Relaxed structures from a DFT study of a neutral B atom on Si's site in H-covered 3C-SiC(001)-2×1

They can include metastable forms and reference structures, such as a clean host or a free molecule. Learned potentials proposed many of the starting structures, and made any amorphous part.

A slab (BC112H32Si111, net moment 1 μB), relaxed in r2SCAN+rVV10 with the first 48 atoms held:
256
Lattice="12.311 0 0 0 12.311 0 0 0 30" pbc="T T F"
H 0.355 1.539 6
H 2.723 1.539 6
H 6.511 1.539 6
H 8.878 1.539 6
H 0.355 4.617 6
H 2.723 4.617 6
H 6.511 4.617 6
H 8.878 4.617 6
H 0.355 7.694 6
H 2.723 7.694 6
H 6.511 7.694 6
H 8.878 7.694 6
H 0.355 10.772 6
H 2.723 10.772 6
H 6.511 10.772 6
H 8.878 10.772 6
C 0.739 1.539 7.01
C 2.339 1.539 7.01
C 6.894 1.539 7.01
C 8.494 1.539 7.01
C 0.739 4.617 7.01
C 2.339 4.617 7.01
C 6.894 4.617 7.01
C 8.494 4.617 7.01
C 0.739 7.694 7.01
C 2.339 7.694 7.01
C 6.894 7.694 7.01
C 8.494 7.694 7.01
C 0.739 10.772 7.01
C 2.339 10.772 7.01
C 6.894 10.772 7.01
C 8.494 10.772 7.01
Si 0 0 7.913
Si 3.078 0 7.913
Si 6.156 0 7.913
Si 9.233 0 7.913
Si 0 3.078 7.913
Si 3.078 3.078 7.913
Si 6.156 3.078 7.913
Si 9.233 3.078 7.913
Si 0 6.156 7.913
Si 3.078 6.156 7.913
Si 6.156 6.156 7.913
Si 9.233 6.156 7.913
Si 0 9.233 7.913
Si 3.078 9.233 7.913
Si 6.156 9.233 7.913
Si 9.233 9.233 7.913
C 4.617 0 8.925
C 10.772 0 8.925
C 4.617 3.078 8.925
C 10.772 3.078 8.925
C 4.617 6.156 8.925
C 10.772 6.156 8.925
C 4.617 9.234 8.925
C 10.772 9.234 8.925
C 1.539 -0.001 9.147
C 7.694 0 9.146
C 1.539 3.077 9.146
C 7.694 3.078 9.146
C 1.539 6.156 9.146
C 7.694 6.156 9.146
C 1.539 9.234 9.147
C 7.694 9.234 9.146
Si 4.617 1.538 10.097
Si 10.772 1.538 10.097
Si 4.617 4.617 10.097
Si 10.772 4.617 10.097
Si 4.617 7.695 10.097
Si 10.772 7.695 10.097
Si 4.617 10.772 10.099
Si 10.771 10.772 10.099
Si 1.539 1.538 10.156
Si 7.694 1.538 10.155
Si 1.54 4.617 10.155
Si 7.694 4.617 10.155
Si 1.539 7.695 10.156
Si 7.694 7.695 10.155
Si 1.54 10.772 10.158
Si 7.694 10.772 10.156
C 3.109 1.538 11.211
C 6.125 1.538 11.211
C 9.263 1.538 11.211
C 12.281 1.538 11.21
C 3.109 4.617 11.21
C 6.125 4.617 11.21
C 9.263 4.617 11.21
C 12.281 4.617 11.21
C 3.109 7.695 11.211
C 6.125 7.695 11.211
C 9.263 7.695 11.211
C 12.281 7.695 11.21
C 3.11 10.772 11.214
C 6.125 10.772 11.214
C 9.262 10.772 11.213
C 12.28 10.772 11.213
Si 3.102 0.001 12.301
Si 6.134 0.001 12.301
Si 9.252 0.001 12.3
Si 12.289 0.001 12.3
Si 3.101 3.077 12.297
Si 6.134 3.078 12.297
Si 9.254 3.077 12.296
Si 12.291 3.077 12.296
Si 3.101 6.156 12.297
Si 6.134 6.156 12.297
Si 9.254 6.156 12.296
Si 12.291 6.156 12.296
Si 3.102 9.232 12.301
Si 6.134 9.232 12.301
Si 9.252 9.233 12.3
Si 12.289 9.233 12.3
C 1.54 0 13.369
C 4.62 0.004 13.411
C 7.692 0.002 13.374
C 10.769 0.001 13.406
C 1.54 3.077 13.367
C 4.617 3.078 13.403
C 7.694 3.077 13.367
C 10.773 3.077 13.4
C 1.54 6.156 13.367
C 4.617 6.156 13.403
C 7.694 6.156 13.367
C 10.773 6.157 13.4
C 1.54 9.233 13.369
C 4.62 9.23 13.411
C 7.692 9.232 13.374
C 10.769 9.232 13.406
Si 1.541 1.539 14.467
Si 4.622 1.546 14.49
Si 7.69 1.543 14.473
Si 10.77 1.542 14.48
Si 1.541 4.617 14.465
Si 4.616 4.617 14.478
Si 7.693 4.617 14.464
Si 10.776 4.617 14.471
Si 1.541 7.695 14.467
Si 4.622 7.687 14.49
Si 7.69 7.69 14.473
Si 10.77 7.692 14.48
Si 1.539 10.772 14.468
Si 4.617 10.772 14.485
Si 7.691 10.772 14.473
Si 10.769 10.772 14.482
C -0.001 1.536 15.556
C 3.081 1.542 15.566
C 9.229 1.544 15.567
C 6.16 1.556 15.582
C 0 4.617 15.555
C 3.08 4.617 15.562
C 6.151 4.617 15.553
C 9.24 4.617 15.55
C -0.001 7.697 15.556
C 3.08 7.692 15.566
C 6.16 7.678 15.582
C 9.229 7.689 15.567
C 3.078 10.772 15.563
C 6.152 10.772 15.569
C 9.232 10.772 15.566
C 12.307 10.772 15.56
Si 12.298 -0.001 16.647
Si 9.247 3.089 16.647
Si 12.304 3.074 16.638
Si 9.247 6.144 16.647
Si 12.304 6.159 16.638
Si 12.298 9.234 16.647
Si 3.087 0.001 16.651
Si 6.143 0.007 16.655
Si 9.24 0.003 16.652
Si 3.09 3.081 16.653
Si 6.161 3.112 16.672
Si 6.161 6.121 16.672
Si 3.09 6.152 16.653
Si 3.087 9.233 16.651
Si 6.143 9.226 16.655
Si 9.24 9.23 16.652
C 1.536 0 17.712
C 7.692 0.021 17.715
C 1.534 3.078 17.71
C 10.781 3.073 17.744
C 1.534 6.155 17.71
C 10.781 6.161 17.744
C 1.536 9.233 17.712
C 7.692 9.212 17.715
C 4.612 0.002 17.765
C 10.77 0 17.761
C 4.619 3.084 17.773
C 7.702 3.198 17.765
C 7.702 6.035 17.765
C 4.619 6.149 17.773
C 4.612 9.231 17.765
C 10.77 9.234 17.761
B 8.011 4.617 18.505
Si 1.533 1.539 18.778
Si 7.692 1.586 18.776
Si 1.505 4.617 18.775
Si 10.756 4.617 18.834
Si 7.692 7.648 18.776
Si 1.533 7.694 18.778
Si 1.536 10.772 18.779
Si 7.694 10.772 18.777
Si 4.611 1.54 18.875
Si 10.769 1.541 18.863
Si 4.586 4.617 18.879
Si 4.611 7.693 18.875
Si 10.769 7.693 18.863
Si 4.613 10.772 18.872
Si 10.769 10.772 18.871
C 9.096 4.617 19.712
C 0.012 1.538 19.912
C 3.05 1.542 19.916
C 6.168 1.54 19.908
C 9.208 1.545 19.903
C 3.011 4.617 19.911
C 12.29 4.617 19.921
C 0.012 7.695 19.912
C 3.05 7.691 19.916
C 6.168 7.693 19.908
C 9.208 7.688 19.903
C 0.016 10.772 19.913
C 3.055 10.772 19.916
C 6.175 10.772 19.907
C 9.212 10.772 19.914
C 5.895 4.617 20.191
Si 8.845 3.132 20.834
Si 8.845 6.101 20.834
Si 6.502 0 20.94
Si 8.881 0.009 20.946
Si 6.502 9.233 20.94
Si 8.881 9.224 20.946
Si 0.342 0 20.95
Si 2.724 0.001 20.952
Si 0.326 3.074 20.955
Si 2.712 3.079 20.953
Si 6.475 3.051 20.986
Si 0.327 6.159 20.955
Si 2.712 6.154 20.953
Si 6.475 6.182 20.986
Si 0.342 9.234 20.95
Si 2.724 9.232 20.952
H 9.585 3.26 22.117
H 9.585 5.973 22.117
H 9.593 0.012 22.249
H 3.448 3.088 22.245
H 3.447 6.145 22.245
H 5.787 9.235 22.242
H 9.593 9.221 22.249
H 5.787 12.31 22.242
H 3.435 0.003 22.256
H 11.941 -0.001 22.254
H 11.926 3.062 22.259
H 11.926 6.172 22.259
H 3.435 9.23 22.256
H 11.941 9.234 22.254
H 5.926 2.901 22.364
H 5.927 6.332 22.364

A slab (BC112H32Si111, net moment 1 μB), relaxed in r2SCAN+rVV10 with the first 48 atoms held:
256
Lattice="12.311 0 0 0 12.311 0 0 0 30" pbc="T T F"
H 0.355 1.539 6
H 2.723 1.539 6
H 6.511 1.539 6
H 8.878 1.539 6
H 0.355 4.617 6
H 2.723 4.617 6
H 6.511 4.617 6
H 8.878 4.617 6
H 0.355 7.694 6
H 2.723 7.694 6
H 6.511 7.694 6
H 8.878 7.694 6
H 0.355 10.772 6
H 2.723 10.772 6
H 6.511 10.772 6
H 8.878 10.772 6
C 0.739 1.539 7.01
C 2.339 1.539 7.01
C 6.894 1.539 7.01
C 8.494 1.539 7.01
C 0.739 4.617 7.01
C 2.339 4.617 7.01
C 6.894 4.617 7.01
C 8.494 4.617 7.01
C 0.739 7.694 7.01
C 2.339 7.694 7.01
C 6.894 7.694 7.01
C 8.494 7.694 7.01
C 0.739 10.772 7.01
C 2.339 10.772 7.01
C 6.894 10.772 7.01
C 8.494 10.772 7.01
Si 0 0 7.913
Si 3.078 0 7.913
Si 6.156 0 7.913
Si 9.233 0 7.913
Si 0 3.078 7.913
Si 3.078 3.078 7.913
Si 6.156 3.078 7.913
Si 9.233 3.078 7.913
Si 0 6.156 7.913
Si 3.078 6.156 7.913
Si 6.156 6.156 7.913
Si 9.233 6.156 7.913
Si 0 9.233 7.913
Si 3.078 9.233 7.913
Si 6.156 9.233 7.913
Si 9.233 9.233 7.913
C 4.618 0 8.924
C 10.773 0 8.923
C 4.619 3.083 8.928
C 10.772 3.077 8.922
C 4.615 6.156 8.919
C 10.773 6.156 8.922
C 4.619 9.229 8.928
C 10.772 9.234 8.922
C 1.54 0 9.143
C 7.694 0 9.148
C 1.539 3.076 9.143
C 1.541 6.156 9.144
C 7.697 6.156 9.138
C 1.539 9.235 9.143
C 7.682 3.092 9.16
C 7.682 9.219 9.16
Si 4.62 1.543 10.096
Si 10.773 1.539 10.094
Si 1.54 4.615 10.149
Si 4.623 4.629 10.1
Si 10.771 4.616 10.091
Si 1.54 7.696 10.149
Si 4.623 7.682 10.1
Si 10.771 7.695 10.091
Si 4.62 10.768 10.096
Si 10.773 10.772 10.094
Si 1.541 1.538 10.152
Si 7.692 1.545 10.155
Si 7.672 4.646 10.176
Si 7.672 7.665 10.176
Si 1.541 10.773 10.152
Si 7.692 10.766 10.155
C 3.11 1.538 11.205
C 9.266 1.541 11.206
C 12.283 1.539 11.206
C 6.127 1.558 11.21
C 3.109 4.615 11.2
C 9.265 4.618 11.204
C 12.284 4.616 11.203
C 3.109 7.696 11.2
C 9.265 7.693 11.204
C 12.284 7.695 11.203
C 3.11 10.773 11.205
C 6.127 10.753 11.21
C 9.266 10.77 11.206
C 12.283 10.772 11.206
C 6.111 4.734 11.272
C 6.111 7.577 11.273
B 5.851 6.155 12.094
Si 3.104 0 12.29
Si 6.137 0 12.29
Si 9.259 0 12.29
Si 12.294 0 12.291
Si 3.104 3.077 12.289
Si 6.131 3.123 12.292
Si 9.258 3.081 12.291
Si 12.294 3.078 12.29
Si 3.122 6.156 12.274
Si 9.276 6.156 12.277
Si 12.309 6.156 12.284
Si 3.104 9.234 12.289
Si 6.131 9.188 12.292
Si 9.258 9.23 12.291
Si 12.294 9.233 12.29
C 4.732 6.156 13.296
C 1.544 0 13.361
C 4.622 0 13.394
C 7.699 0 13.359
C 10.777 0 13.395
C 1.545 3.078 13.359
C 4.621 3.075 13.392
C 7.698 3.08 13.359
C 10.778 3.078 13.395
C 1.565 6.156 13.357
C 10.798 6.156 13.398
C 1.545 9.233 13.359
C 4.621 9.236 13.392
C 7.698 9.231 13.359
C 10.778 9.233 13.395
C 7.838 6.156 13.456
Si 4.651 4.631 14.428
Si 4.651 7.68 14.428
Si 1.547 1.539 14.459
Si 4.625 1.54 14.467
Si 7.699 1.539 14.456
Si 10.779 1.539 14.47
Si 1.557 4.617 14.455
Si 7.702 4.603 14.466
Si 10.786 4.615 14.471
Si 1.557 7.694 14.455
Si 7.702 7.708 14.466
Si 10.786 7.696 14.471
Si 1.547 10.772 14.459
Si 4.625 10.771 14.467
Si 7.699 10.772 14.456
Si 10.779 10.772 14.47
C 3.09 1.54 15.55
C 3.11 4.627 15.53
C 6.164 4.617 15.549
C 3.11 7.684 15.53
C 6.164 7.694 15.549
C 3.09 10.771 15.55
C 0.006 1.539 15.552
C 6.161 1.539 15.551
C 9.242 1.539 15.551
C 0.015 4.617 15.55
C 9.256 4.613 15.561
C 0.015 7.694 15.55
C 9.256 7.698 15.561
C 0.006 10.772 15.552
C 6.161 10.772 15.551
C 9.242 10.772 15.551
Si 3.1 0 16.637
Si 6.154 0 16.638
Si 9.253 0 16.639
Si 12.309 0 16.639
Si 0.003 3.078 16.638
Si 3.109 3.085 16.627
Si 6.153 3.078 16.637
Si 9.257 3.073 16.644
Si 0.004 6.156 16.638
Si 3.109 6.156 16.629
Si 6.158 6.156 16.636
Si 9.258 6.156 16.642
Si 0.003 9.233 16.638
Si 3.109 9.226 16.627
Si 6.153 9.233 16.637
Si 9.257 9.238 16.644
C 1.55 0 17.699
C 7.704 0 17.702
C 1.557 3.082 17.694
C 7.705 3.078 17.702
C 1.558 6.156 17.696
C 7.707 6.156 17.701
C 1.557 9.229 17.694
C 7.705 9.233 17.702
C 4.627 0 17.753
C 10.782 0 17.753
C 4.629 3.079 17.752
C 10.787 3.077 17.755
C 4.631 6.156 17.751
C 10.788 6.156 17.754
C 4.629 9.232 17.752
C 10.787 9.234 17.755
Si 1.554 1.541 18.764
Si 7.705 1.539 18.769
Si 1.555 4.618 18.765
Si 7.707 4.617 18.769
Si 1.555 7.693 18.765
Si 7.707 7.694 18.769
Si 1.554 10.77 18.764
Si 7.705 10.772 18.769
Si 4.628 1.54 18.861
Si 10.785 1.538 18.863
Si 4.63 4.618 18.861
Si 10.786 4.616 18.863
Si 4.63 7.694 18.861
Si 10.786 7.695 18.863
Si 4.628 10.771 18.861
Si 10.785 10.773 18.863
C 0.035 1.54 19.901
C 3.07 1.54 19.903
C 6.186 1.539 19.905
C 9.225 1.539 19.905
C 0.035 4.617 19.902
C 3.072 4.617 19.904
C 6.188 4.617 19.905
C 9.227 4.617 19.905
C 0.035 7.694 19.902
C 3.072 7.694 19.904
C 6.188 7.694 19.905
C 9.227 7.694 19.905
C 0.035 10.771 19.901
C 3.07 10.772 19.903
C 6.186 10.772 19.905
C 9.225 10.772 19.905
Si 0.363 0 20.938
Si 2.743 0 20.939
Si 6.514 0 20.942
Si 8.896 0 20.942
Si 0.362 3.078 20.94
Si 2.743 3.078 20.94
Si 6.515 3.078 20.942
Si 8.897 3.078 20.942
Si 0.363 6.156 20.94
Si 2.744 6.156 20.941
Si 6.516 6.156 20.942
Si 8.898 6.156 20.942
Si 0.362 9.233 20.94
Si 2.743 9.233 20.94
Si 6.515 9.233 20.942
Si 8.897 9.233 20.942
H 3.455 0 22.243
H 5.804 0 22.246
H 9.608 0 22.246
H 11.959 0 22.24
H 3.456 3.077 22.244
H 5.804 3.079 22.246
H 9.609 3.078 22.246
H 11.959 3.079 22.242
H 3.456 6.156 22.245
H 5.805 6.155 22.246
H 9.61 6.155 22.246
H 11.96 6.156 22.243
H 3.456 9.234 22.244
H 5.804 9.232 22.246
H 9.609 9.233 22.246
H 11.959 9.232 22.242

A slab (BC112H31Si111), relaxed in r2SCAN+rVV10 with the first 48 atoms held:
255
Lattice="12.311 0 0 0 12.311 0 0 0 30" pbc="T T F"
H 0.355 1.539 6
H 2.723 1.539 6
H 6.511 1.539 6
H 8.878 1.539 6
H 0.355 4.617 6
H 2.723 4.617 6
H 6.511 4.617 6
H 8.878 4.617 6
H 0.355 7.694 6
H 2.723 7.694 6
H 6.511 7.694 6
H 8.878 7.694 6
H 0.355 10.772 6
H 2.723 10.772 6
H 6.511 10.772 6
H 8.878 10.772 6
C 0.739 1.539 7.01
C 2.339 1.539 7.01
C 6.894 1.539 7.01
C 8.494 1.539 7.01
C 0.739 4.617 7.01
C 2.339 4.617 7.01
C 6.894 4.617 7.01
C 8.494 4.617 7.01
C 0.739 7.694 7.01
C 2.339 7.694 7.01
C 6.894 7.694 7.01
C 8.494 7.694 7.01
C 0.739 10.772 7.01
C 2.339 10.772 7.01
C 6.894 10.772 7.01
C 8.494 10.772 7.01
Si 0 0 7.913
Si 3.078 0 7.913
Si 6.156 0 7.913
Si 9.233 0 7.913
Si 0 3.078 7.913
Si 3.078 3.078 7.913
Si 6.156 3.078 7.913
Si 9.233 3.078 7.913
Si 0 6.156 7.913
Si 3.078 6.156 7.913
Si 6.156 6.156 7.913
Si 9.233 6.156 7.913
Si 0 9.233 7.913
Si 3.078 9.233 7.913
Si 6.156 9.233 7.913
Si 9.233 9.233 7.913
C 4.617 0 8.925
C 10.772 0 8.925
C 4.617 3.078 8.925
C 10.772 3.078 8.925
C 4.617 6.156 8.925
C 10.772 6.156 8.925
C 4.617 9.234 8.925
C 10.772 9.234 8.925
C 1.539 0 9.146
C 7.694 0 9.146
C 1.539 3.077 9.146
C 7.694 3.078 9.146
C 1.539 6.156 9.146
C 7.694 6.156 9.146
C 1.539 9.234 9.146
C 7.694 9.233 9.146
Si 4.617 1.538 10.098
Si 10.772 1.538 10.098
Si 4.617 4.616 10.098
Si 10.772 4.616 10.097
Si 4.617 7.695 10.098
Si 10.772 7.695 10.097
Si 4.617 10.773 10.098
Si 10.772 10.773 10.098
Si 1.539 1.538 10.155
Si 7.694 1.539 10.156
Si 1.539 4.616 10.155
Si 7.695 4.616 10.156
Si 1.539 7.695 10.155
Si 7.695 7.695 10.156
Si 1.539 10.773 10.155
Si 7.694 10.772 10.156
C 3.108 1.538 11.211
C 6.125 1.538 11.211
C 9.264 1.538 11.211
C 12.281 1.538 11.211
C 3.108 4.616 11.211
C 6.126 4.616 11.211
C 9.264 4.616 11.211
C 12.281 4.616 11.211
C 3.108 7.695 11.211
C 6.126 7.695 11.211
C 9.264 7.695 11.211
C 12.281 7.695 11.211
C 3.108 10.773 11.211
C 6.125 10.773 11.211
C 9.264 10.773 11.211
C 12.281 10.773 11.211
Si 3.099 0 12.299
Si 6.134 0 12.299
Si 9.254 0 12.3
Si 12.289 0 12.3
Si 3.099 3.077 12.298
Si 6.134 3.077 12.298
Si 9.255 3.077 12.298
Si 12.29 3.076 12.298
Si 3.099 6.156 12.298
Si 6.135 6.155 12.298
Si 9.255 6.156 12.298
Si 12.29 6.155 12.297
Si 3.099 9.235 12.298
Si 6.135 9.234 12.298
Si 9.255 9.235 12.298
Si 12.29 9.235 12.298
C 1.539 0 13.372
C 4.616 0 13.405
C 7.694 0 13.372
C 10.771 0 13.406
C 1.539 3.076 13.37
C 4.617 3.076 13.403
C 7.695 3.076 13.37
C 10.773 3.075 13.403
C 1.539 6.155 13.369
C 4.617 6.155 13.403
C 7.695 6.156 13.369
C 10.773 6.156 13.403
C 1.539 9.235 13.37
C 4.617 9.235 13.403
C 7.695 9.235 13.37
C 10.773 9.236 13.403
Si 1.539 1.539 14.473
Si 4.616 1.538 14.482
Si 7.694 1.539 14.472
Si 10.771 1.539 14.484
Si 1.539 4.615 14.467
Si 4.616 4.616 14.478
Si 7.696 4.615 14.467
Si 10.775 4.615 14.478
Si 1.539 7.696 14.467
Si 4.616 7.696 14.478
Si 7.696 7.696 14.468
Si 10.775 7.697 14.478
Si 1.539 10.773 14.473
Si 4.616 10.773 14.483
Si 7.694 10.773 14.472
Si 10.771 10.773 14.484
C 3.081 1.539 15.568
C 6.152 1.538 15.566
C 9.233 1.538 15.569
C 12.307 1.539 15.567
C -0.001 4.616 15.562
C 3.079 4.614 15.559
C 6.155 4.615 15.56
C 9.24 4.614 15.559
C -0.001 7.695 15.562
C 3.079 7.697 15.559
C 6.154 7.696 15.559
C 9.24 7.697 15.559
C 3.081 10.772 15.568
C 6.152 10.773 15.566
C 9.233 10.773 15.569
C 12.308 10.772 15.567
Si 3.086 6.155 16.641
Si 6.146 6.156 16.642
Si 9.256 6.156 16.639
Si 12.303 6.155 16.649
Si 3.091 0 16.658
Si 6.143 0 16.658
Si 9.241 0 16.661
Si 12.298 0 16.656
Si 3.09 3.08 16.654
Si 6.14 3.078 16.651
Si 9.246 3.08 16.654
Si 12.299 3.079 16.654
Si 3.09 9.231 16.654
Si 6.14 9.233 16.651
Si 9.246 9.231 16.654
Si 12.299 9.232 16.654
C 1.538 0 17.717
C 7.689 0 17.728
C 1.539 3.078 17.716
C 7.688 3.078 17.715
C 1.542 6.155 17.711
C 4.611 6.156 17.744
C 7.71 6.156 17.69
C 1.539 9.233 17.716
C 7.688 9.233 17.715
C 4.62 0 17.778
C 10.77 0 17.773
C 4.619 3.084 17.771
C 10.772 3.081 17.772
C 10.778 6.156 17.763
C 4.619 9.227 17.771
C 10.772 9.23 17.772
Si 1.537 1.54 18.784
Si 7.688 1.545 18.793
Si 1.543 4.618 18.782
Si 7.714 4.624 18.765
Si 1.543 7.693 18.782
Si 7.714 7.687 18.765
Si 1.538 10.771 18.784
Si 7.688 10.766 18.793
Si 4.618 1.547 18.884
Si 10.769 1.541 18.882
Si 4.619 4.638 18.868
Si 10.777 4.624 18.882
Si 4.619 7.673 18.868
Si 10.777 7.687 18.882
Si 4.618 10.764 18.884
Si 10.769 10.77 18.882
C 0.019 1.54 19.921
C 3.056 1.54 19.919
C 9.209 1.544 19.926
C 6.172 1.573 19.936
C 0.028 4.621 19.921
C 3.062 4.619 19.916
C 9.217 4.623 19.912
C 6.176 4.739 19.923
C 6.176 7.573 19.923
C 0.028 7.69 19.921
C 3.062 7.692 19.915
C 9.217 7.689 19.912
C 6.172 10.738 19.936
C 0.019 10.771 19.922
C 3.056 10.771 19.919
C 9.209 10.767 19.926
B 6.658 6.156 20.448
Si 8.715 6.156 20.898
Si 0.348 0 20.957
Si 2.73 0 20.956
Si 6.497 0 20.963
Si 8.879 0 20.959
Si 0.352 3.08 20.957
Si 2.733 3.08 20.954
Si 8.89 3.094 20.954
Si 6.517 3.159 20.954
Si 0.352 6.155 20.965
Si 2.756 6.156 20.96
Si 0.352 9.231 20.957
Si 2.733 9.231 20.954
Si 6.517 9.152 20.954
Si 8.89 9.217 20.954
H 5.793 3.161 22.248
H 3.541 6.156 22.226
H 5.795 9.149 22.249
H 3.443 0 22.259
H 9.587 0.001 22.265
H 11.946 0.001 22.26
H 3.444 3.079 22.258
H 9.603 3.095 22.257
H 11.955 3.08 22.262
H 9.23 6.156 22.296
H 11.912 6.156 22.25
H 3.445 9.231 22.258
H 9.601 9.215 22.259
H 11.954 9.23 22.262
H 5.795 12.308 22.271

A slab (BC112H32Si111, net moment 1 μB), relaxed in r2SCAN+rVV10 with the first 48 atoms held:
256
Lattice="12.311 0 0 0 12.311 0 0 0 30" pbc="T T F"
H 0.355 1.539 6
H 2.723 1.539 6
H 6.511 1.539 6
H 8.878 1.539 6
H 0.355 4.617 6
H 2.723 4.617 6
H 6.511 4.617 6
H 8.878 4.617 6
H 0.355 7.694 6
H 2.723 7.694 6
H 6.511 7.694 6
H 8.878 7.694 6
H 0.355 10.772 6
H 2.723 10.772 6
H 6.511 10.772 6
H 8.878 10.772 6
C 0.739 1.539 7.01
C 2.339 1.539 7.01
C 6.894 1.539 7.01
C 8.494 1.539 7.01
C 0.739 4.617 7.01
C 2.339 4.617 7.01
C 6.894 4.617 7.01
C 8.494 4.617 7.01
C 0.739 7.694 7.01
C 2.339 7.694 7.01
C 6.894 7.694 7.01
C 8.494 7.694 7.01
C 0.739 10.772 7.01
C 2.339 10.772 7.01
C 6.894 10.772 7.01
C 8.494 10.772 7.01
Si 0 0 7.913
Si 3.078 0 7.913
Si 6.156 0 7.913
Si 9.233 0 7.913
Si 0 3.078 7.913
Si 3.078 3.078 7.913
Si 6.156 3.078 7.913
Si 9.233 3.078 7.913
Si 0 6.156 7.913
Si 3.078 6.156 7.913
Si 6.156 6.156 7.913
Si 9.233 6.156 7.913
Si 0 9.233 7.913
Si 3.078 9.233 7.913
Si 6.156 9.233 7.913
Si 9.233 9.233 7.913
C 4.617 0 8.919
C 10.772 0 8.919
C 4.617 3.078 8.919
C 10.772 3.078 8.919
C 4.617 6.156 8.919
C 10.772 6.156 8.919
C 4.617 9.233 8.919
C 10.772 9.234 8.919
C 1.539 0 9.142
C 7.695 0 9.142
C 1.539 3.078 9.142
C 7.695 3.078 9.142
C 1.539 6.156 9.142
C 7.695 6.156 9.142
C 1.539 9.233 9.142
C 7.695 9.233 9.142
Si 4.617 1.539 10.1
Si 10.772 1.539 10.1
Si 4.617 4.617 10.1
Si 10.772 4.617 10.101
Si 4.617 7.694 10.1
Si 10.772 7.695 10.101
Si 4.617 10.772 10.101
Si 10.772 10.772 10.102
Si 1.539 1.539 10.156
Si 7.694 1.539 10.156
Si 1.539 4.617 10.156
Si 7.694 4.617 10.156
Si 1.539 7.694 10.156
Si 7.694 7.694 10.156
Si 1.539 10.772 10.157
Si 7.694 10.772 10.157
C 3.107 1.539 11.206
C 6.126 1.539 11.206
C 9.263 1.539 11.207
C 12.281 1.539 11.207
C 3.107 4.617 11.206
C 6.126 4.617 11.206
C 9.263 4.617 11.207
C 12.281 4.617 11.207
C 3.107 7.694 11.206
C 6.126 7.694 11.206
C 9.263 7.694 11.207
C 12.281 7.694 11.207
C 3.107 10.772 11.208
C 6.126 10.772 11.208
C 9.262 10.772 11.209
C 12.282 10.772 11.209
Si 3.1 0.001 12.301
Si 6.134 0.001 12.301
Si 9.254 0.001 12.301
Si 12.291 0.001 12.302
Si 3.1 3.078 12.3
Si 6.134 3.078 12.3
Si 9.254 3.078 12.3
Si 12.29 3.078 12.301
Si 3.099 6.155 12.3
Si 6.134 6.156 12.3
Si 9.254 6.155 12.301
Si 12.29 6.156 12.301
Si 3.1 9.232 12.301
Si 6.134 9.233 12.301
Si 9.254 9.232 12.302
Si 12.291 9.232 12.302
C 1.54 0.002 13.368
C 4.617 0.001 13.399
C 7.693 0.002 13.368
C 10.772 0.001 13.4
C 1.539 3.078 13.365
C 4.617 3.078 13.397
C 7.694 3.078 13.365
C 10.772 3.078 13.4
C 1.539 6.155 13.365
C 4.617 6.156 13.397
C 7.694 6.155 13.365
C 10.772 6.155 13.4
C 1.54 9.231 13.368
C 4.617 9.232 13.399
C 7.693 9.231 13.368
C 10.772 9.233 13.4
Si 1.544 1.543 14.476
Si 4.617 1.542 14.484
Si 7.689 1.543 14.476
Si 10.772 1.539 14.482
Si 1.542 4.617 14.472
Si 4.617 4.617 14.481
Si 7.691 4.617 14.472
Si 10.772 4.617 14.483
Si 1.544 7.69 14.476
Si 4.617 7.692 14.484
Si 7.689 7.69 14.476
Si 10.772 7.694 14.482
Si 1.54 10.772 14.471
Si 4.617 10.772 14.48
Si 7.693 10.772 14.471
Si 10.772 10.772 14.481
C 3.085 1.547 15.565
C 6.148 1.547 15.565
C 9.235 1.539 15.559
C 12.309 1.539 15.559
C 3.08 4.617 15.553
C 6.153 4.617 15.553
C 9.235 4.617 15.558
C 12.31 4.617 15.558
C 3.085 7.686 15.565
C 6.148 7.686 15.565
C 9.235 7.694 15.559
C 12.309 7.694 15.559
C 3.08 10.772 15.557
C 6.153 10.772 15.557
C 9.237 10.772 15.559
C 12.308 10.772 15.559
Si 3.092 0.004 16.646
Si 6.141 0.004 16.647
Si 3.092 9.23 16.646
Si 6.141 9.23 16.647
Si 9.244 0.001 16.651
Si 12.3 0.001 16.651
Si 3.114 3.096 16.669
Si 6.12 3.096 16.668
Si 9.24 3.079 16.651
Si 12.304 3.079 16.652
Si 3.114 6.138 16.669
Si 6.12 6.138 16.669
Si 9.24 6.154 16.651
Si 12.304 6.154 16.651
Si 9.244 9.233 16.651
Si 12.3 9.233 16.651
C 1.54 -0.001 17.705
C 7.693 -0.001 17.705
C 1.544 3.077 17.702
C 7.689 3.077 17.702
C 1.544 6.156 17.702
C 7.689 6.157 17.702
C 1.54 9.234 17.705
C 7.693 9.234 17.705
C 4.617 0.011 17.755
C 10.772 0.001 17.764
C 10.772 3.078 17.759
C 4.617 3.17 17.808
C 4.617 6.063 17.808
C 10.772 6.156 17.759
C 4.617 9.222 17.755
C 10.772 9.232 17.764
Si 1.546 1.54 18.77
Si 7.687 1.54 18.77
Si 4.617 1.584 18.848
Si 1.587 4.617 18.767
B 4.621 4.617 18.796
Si 7.646 4.617 18.767
Si 4.617 7.65 18.848
Si 1.546 7.693 18.77
Si 7.687 7.693 18.77
Si 1.541 10.772 18.775
Si 7.692 10.772 18.776
Si 10.772 1.544 18.875
Si 10.771 4.617 18.866
Si 10.772 7.689 18.875
Si 4.617 10.772 18.864
Si 10.772 10.772 18.876
C 3.18 4.617 19.816
C 6.052 4.617 19.814
C 0.028 1.542 19.91
C 3.066 1.535 19.898
C 6.167 1.536 19.898
C 9.205 1.542 19.911
C 0.035 4.617 19.893
C 9.197 4.617 19.892
C 0.028 7.692 19.91
C 3.066 7.698 19.898
C 6.167 7.698 19.898
C 9.205 7.691 19.91
C 0.023 10.772 19.913
C 3.06 10.772 19.908
C 6.173 10.772 19.908
C 9.21 10.772 19.913
Si 0.356 0.003 20.948
Si 2.74 0.006 20.941
Si 6.493 0.006 20.941
Si 8.877 0.003 20.948
Si 0.383 3.09 20.922
Si 2.802 3.115 20.878
Si 6.434 3.115 20.879
Si 8.849 3.09 20.924
Si 0.382 6.144 20.922
Si 2.802 6.119 20.878
Si 6.434 6.118 20.879
Si 8.849 6.143 20.924
Si 0.356 9.231 20.948
Si 2.74 9.228 20.941
Si 6.493 9.228 20.941
Si 8.877 9.23 20.948
H 3.447 0.004 22.247
H 5.786 0.004 22.247
H 3.443 3.091 22.221
H 5.785 3.091 22.218
H 3.443 6.143 22.221
H 5.785 6.142 22.218
H 3.447 9.23 22.247
H 5.786 9.229 22.247
H 9.589 0.004 22.252
H 11.956 0.004 22.252
H 9.524 3.09 22.251
H 12.026 3.089 22.253
H 9.524 6.143 22.251
H 12.026 6.144 22.253
H 9.589 9.229 22.252
H 11.956 9.229 22.252
